Within PBEsol+SOC, N substituting for O (site 3 of 6) in Mg3InAlO6 (R3m) (1 in 18) is found to have a calculated gap between filled and empty levels of 1.173 eV.
The neutral point defect V_Ti in zirconium titanium sulfide (Zr2TiS6) (P-3m1, #164) (36-atom simulation cell) was studied in HSE06+D3(BJ), where its calculated widest gap near the Fermi level equals 0.485 eV and its calculated gap between filled and empty levels equals 0.000 eV.
The (100) surface of MgCu2Zn4 (I4/mmm) (9.5 Å film) was studied in LDA (remark: doubtful), where its work function equals 3.84 eV.
Within r²SCAN, the point defect Sc_Ti in titanium rhodium arsenide (TiRhAs) (Pnma, #62) (1/8 substitution) is found to have a substitution energy of -0.68 eV.
Within r²SCAN, the point defect Pd_Pt (site 2 of 5) in Pt-Ga-Sn compound Pt12GaSn3 (P4/mmm, #123) (1/24 substitution) is found to have a density of states within about 0.4 eV of the Fermi level of 0.374 states/eV per atom.
The neutral point defect Nb_i in NbW3S7Te (P3m1, #156) (36-atom simulation cell, with respect to the elemental phases) was studied in rVV10, where its formation energy equals 2.90 eV.
Within TM, the Mo-Ni compound MoNi3 (Pm-3n, #223) is found to have a calculated gap between filled and empty levels of 0.000 eV.
Within PET-OMAD-S (machine-learned potential), the Mg-Al-Sc-Cd compound Mg3AlSc2Cd2 (Immm, #71) is found to have an elastic Debye temperature of 318.3 K.
Within r²SCAN, the W-Pt compound WPt2 (P6/mmm, #191) is found to have a density of states within about 0.4 eV of the Fermi level of 0.673 states/eV per atom.
The (10-10) facet of Mg-Pd-Sn compound Mg2Pd3Sn (P-3m1, #164) (11.7 Å thick) was studied in HSE06 (remark: doubtful: it includes the strain energy of another functional's geometry), where its surface energy equals 1.14 J/m².
Within r²SCAN, the (100) surface of KSnH (Ama2) (14.0 Å film) is found to have a surface energy of 0.48 J/m².
Within HSE06, the (100) surface of HfNb2Si2 (P4/mbm) (13.6 Å film) is found to have a work function of 4.06 eV.
Within r²SCAN, the point defect Bi_In (11-fold site) in Ni-In compound Ni2In3 (P-3m1, #164) (1/18 substitution) is found to have a lattice constant a of 4.398 Å, a lattice constant c of 5.314 Å, a mean distance from the doped site to its 11 nearest neighbours of 2.966 Å and a change in volume per atom of 1.193 %.
The (110) surface of half-Heusler HfRhAs (F-43m) (10.6 Å film) was studied in r2SCAN+SOC, where its work function equals 3.92 eV.
Within HSE06, rubidium lithium bismuth chloride (RbLi2BiCl6) (R-3, #148) is found to have a calculated smallest direct gap of 4.800 eV and a hole mass (harmonic mean over directions) of 3.762 m_e.
A neutral Sb interstitial in Hf3Ti7Ga3Sb3 (P-62m) (32-atom cell, from the pure elements) was studied in r2SCAN+SOC (remark: doubtful: it includes the strain energy of another functional's geometry), where its formation energy equals 0.15 eV.
The (010) facet of lead cadmium sulfide (Pb5CdS6) (C2/m, #12) (12.3 Å thick) was studied in HSE06, where its electron affinity equals 3.04 eV.
The point defect Sn_Si (9-fold site) in barium rhodium silicide (BaRh6Si4) (P-6m2, #187) (dopant: Sn, 8.33%) was studied in PBEsol, where its density of states within about 0.4 eV of the Fermi level equals 0.384 states/eV per atom.
The (100) facet of Sr-Ag-In compound Sr2Ag2In (P4/mbm, #127) (8.1 Å thick) was studied in r²SCAN, where its calculated band gap equals 0.00 eV.
The neutral point defect W_V (5-fold site) in W2V2S5Te3 (Pm, #6) (24-atom simulation cell) was studied in r2SCAN+D3(BJ), where its density of states within about 0.4 eV of the Fermi level equals 0.426 states/eV per atom.
Within r²SCAN, KSbSSe (Cm) (remark: doubtful) is found to have a hole mass (harmonic mean over directions) of 1.378 m_e.
Within HSE06, the (110) facet of TaO (tantalum(II) oxide) (Pm-3m, #221) (6.9 Å thick) is found to have a calculated band gap of 0.00 eV.
A neutral Ti-on-Co antisite (next to 8 Co and 4 Ti) in TiMoCo6 (P4/mmm) (32-atom cell) was studied in HISS, where its density of states within about 0.4 eV of the Fermi level equals 0.295 states/eV per atom.
The (100) facet of barium manganese iron arsenide (BaMnFeAs2) (I-4m2, #119) (3.9 Å thick) was studied in PBEsol, where its calculated band gap equals 0.00 eV.
Mg6S5Te (C222, #21) was studied in TPSS, where its mean electron effective mass equals 0.30 electron masses.
Within r²SCAN, the point defect Pt_Ni in hafnium niobium nickel germanide (HfNbNiGe2) (C2/m, #12) (1/6 substitution) is found to have a density of states within about 0.4 eV of the Fermi level of 0.469 states/eV per atom.
Within r²SCAN, the point defect Pb_Sn in strontium bismuth tin oxide (SrBi2SnO6) (R3, #146) (1/4 substitution) is found to have a calculated widest gap near the Fermi level of 2.342 eV and a calculated gap between filled and empty levels of 2.342 eV.
Within WC, B2 CaHg is found to have a density of states within about 0.2 eV of the Fermi level of 0.607 states/eV per atom and a mean Fermi velocity of 7.500 10⁵ m/s.
The (110) facet of platinum gallium germanide (PtGaGe) (F-43m, #216) (4.2 Å thick) was studied in r2SCAN+SOC, where its work function equals 4.69 eV.
The (100) facet of Sc2S2Se (Immm, #71) (14.9 Å thick) was studied in rev-vdW-DF2, where its ionization potential equals 5.28 eV.
Within HISS, ordered YGa0.2Al0.8 (P4/mmm, #123) is found to have a calculated band gap of 0.00 eV.
Within PET-OMAD-S (machine-learned potential), a neutral Kr interstitial in RbLi2SbSe4 (I-42m) (64-atom cell, from the pure elements) is found to have a formation energy of 1.37 eV.